When Mo(CO)6 adsorbed on a full inhibitor layer of methanesulfonic acid (bound by MeSO3H + OH* → CH3SO3* + H2O; 3.4 per nm²), less one molecule per cell, on a-SiO2 with an OH site density of 4.1 sites/nm² (in-plane cell area 1.45 nm²) is calculated with rev-vdW-DF2//r2SCAN+rVV10 (remark: not checked against measurements; one patch of a glass that a learned potential made; the slab has a lower form), the molecular adsorption energy (negative if bound) is -0.79 eV.